First-principles data

When CH$_3$CH$_2$I(a) → CH$_3$CHI(a) + H(a) on the Mo(110) surface with a preadsorbed iodine density of 5.3 atoms/nm² (supercell area of 1.12 nm²) is calculated with r²SCAN+rVV10//rev-vdW-DF2 (remark: the same calculation in rev-vdW-DF2 missed its lab check on clean surfaces' barriers; the layer rearranges into a higher form than its reference, and a lower one may exist; the barrier may be too high, as the path starts above the reactants' lowest state), the reverse E$_a$ relative to isolated adsorbed products is 0.78 eV.